As substituting for O (4-fold site) in orthorhombic LaYO3 in Pnma (1 in 24) was studied in DFT (PBEsol), where its substitution energy equals 7.4 eV. Within HISS+SOC, a (11-20)-oriented surface of trigonal magnesium gold phosphide (MgAuP) in P3m1 (thickness t = 10.3 Å) (remark: doubtful: this k-mesh is coarse for a metal) is found to have an ionization energy of 5.3 eV. Within hybrid DFT (HSE06), Sb substituting for Se in K5CoSeO2 in P4/mmm (1 in 4) is found to have a net spin moment of the cell of 9 μB and a largest spin moment on one atom of 1.876 μB. Within DFT (r2SCAN), a neutral sulfur vacancy (V(S)) (site 3 of 4) in monoclinic hafnium zirconium tantalum sulfide (Hf2ZrTaS8) in P2/m (24 atoms per supercell, pure elements as reference) (remark: doubtful: it includes the strain energy of another functional's geometry) is found to have a defect formation energy of 4.3 eV. Within vdW-DF3-opt1, a (11-20) film of LaScP2 (about 12 Å thick (on the ordered crystal's own axes), with Y for the outermost La) is found to have a density of states within about 0.2 eV of the Fermi level of 0.359 states/eV per atom. Within hybrid DFT (HSE06), a (11-20)-oriented hexagonal Co-Ni-Cu compound CoNiCu2 surface in P-6m2 (thickness t = 4.9 Å) is found to have a work function of 4.2 eV. CoAu5In2 in Pm was studied in DFT (r2SCAN), where its density of states within about 0.4 eV of the Fermi level equals 0.338 states/eV per atom, its spin polarisation near the Fermi level equals -14.51 % and its largest spin moment on one atom equals 1.948 μB. Within DFT (PBEsol), a neutral copper-on-palladium antisite (Cu(Pd)) (12-fold site) in tetragonal palladium copper arsenide (Pd5CuAs) in P4/mmm (28 atoms per supercell, pure elements as reference) is found to have a defect formation energy of 0.0 eV. CdZn3S3Se in P1 was studied in DFT (PBEsol), where its lattice constant a equals 3.913 Å, its lattice constant b equals 6.782 Å, its lattice constant c equals 7.509 Å, its density equals 4.704 g/cm³, its mean distance to the nearest neighbour equals 2.361 Å and its mean distance from Zn to its 4 nearest neighbours equals 2.371 Å. MgHf2Ir3 in P4/mmm was studied in r2SCAN+rVV10, where its density of states within about 0.2 eV of the Fermi level equals 0.383 states/eV per atom. A thin (100)-oriented layer of Ca-Mg-Cu compound CaMg2Cu4 (thickness t ≈ 13 Å (ordered-cell indices), Co substitution at the outermost Cu sites) was studied in DFT (PBEsol), where its work function equals 4.0 eV. Within hybrid DFT (HSE06), the (100) surface of MgCd2Hg2Se5 in I-4m2 (8.6 Å film) is found to have an ionization energy of 6.1 eV. Within SCAN+rVV10, a 2D form of trigonal Mn2GeI6 in P-31m (1 layer thick) (remark: not the ground state) is found to have an electron affinity of 3.5 eV. A neutral tin vacancy (V(Sn)) (next to 4 Si) in triclinic Sn2Ge2Si3 in P1 (supercell size: 28 atoms) was studied in DFT (PBEsol) (remark: doubtful: a label or description may not fit the structure that was computed), where its mean outward shift of the defect site's first shell of neighbours equals -0.766 Å. Within DFT (PBEsol), substitutional silver on the ruthenium site (Ag(Ru)) (site 2 of 2) in nine-layer rhombohedral barium ruthenate (1-in-6 replacement) is found to have a density of states within about 0.4 eV of the Fermi level of 0.618 states/eV per atom. Ga substituting for Sn in YRh2Sn in I4/mmm (1 in 8) was studied in DFT (r2SCAN), where its density of states within about 0.4 eV of the Fermi level equals 0.387 states/eV per atom. A neutral Pd vacancy (6-fold site) in Sr3Pd7In2 in C2/m (36-atom cell) was studied in HISS, where its density of states within about 0.4 eV of the Fermi level equals 0.342 states/eV per atom. tetragonal LaAgOSe in P4/nmm was studied in DFT (LDA), where its bulk modulus equals 85 GPa. Within r2SCAN-L, a (100)-oriented monoclinic In3GaAs2Sb2 surface in C2/m (thickness t = 20.1 Å) is found to have a density of states within about 0.2 eV of the Fermi level of 0.517 states/eV per atom. The (110) surface of Ba2Hf3O8 in C2/m (5.7 Å film) was studied in TM, where its ionization energy equals 4.9 eV. Within DFT (PBEsol), a (010)-oriented surface of monoclinic rubidium copper zirconium sulfide (Rb2Cu2ZrS4) in C2/m (thickness t = 5.7 Å) is found to have an ionization energy of 3.0 eV. Within PET-OMat-S (machine-learned potential), hexagonal yttrium iron silicide (YFe6Si6) in P6/mmm is found to have a bulk modulus of 167 GPa. A neutral Sb-on-Ga antisite (site 1 of 2) in InGaSb2 in R3m (32-atom cell, from the pure elements) was studied in DFT (PBEsol), where its defect formation energy equals 1.3 eV. Au substituting for Nb in Nb2GaC MAX phase in P63/mmc (1 in 16) was studied in DFT (PBEsol), where its density of states within about 0.4 eV of the Fermi level equals 0.411 states/eV per atom.